Computed values

harmonic transition-state theory on r2SCAN+rVV10//rev-vdW-DF2 predicts that the reaction Ir(MeCp)(chd)* → Ir(MeCp)* + chd* on Ir(211) precovered with 7.7 O per nm² (1.82 nm² cell, chd: 1,3-cyclohexadiene) (remark: the same calculation in rev-vdW-DF2 missed its lab check on clean surfaces' barriers; an adsorbate's ring lies on the surface, and has nearly left its metal; an adsorbed state may be short-lived; the barrier may be far too high, as the path may not begin at the reactant's lowest pose; DFT didn't follow the whole path; may be too fast, as any rise to the separated fragments isn't counted) has a log10 of the rate constant of the forward reaction in s⁻¹ at 200 °C of 0.8, a log10 of the rate constant of the forward reaction in s⁻¹ at 300 °C of 3.1 and a log10 of the rate constant of the forward reaction in s⁻¹ at 400 °C of 4.8.
harmonic transition-state theory on rev-vdW-DF2 predicts that adsorbed (CH<sub>3</sub>)<sub>3</sub>CNH<sub>2</sub> → adsorbed CH<sub>3</sub>C(CH<sub>2</sub>)(CH<sub>3</sub>)NH<sub>2</sub> + adsorbed H on Ru(0001) bearing 1.9 adsorbed chd per nm² (1.59 nm² cell, chd: 1,3-cyclohexadiene) (remark: this method missed its lab check on clean surfaces' barriers; may be too fast, as any rise to the separated fragments isn't counted) has a log10 of the rate constant of the forward reaction in s⁻¹ at 200 °C of 6.8, a log10 of the rate constant of the forward reaction in s⁻¹ at 300 °C of 7.7 and a log10 of the rate constant of the forward reaction in s⁻¹ at 400 °C of 8.4.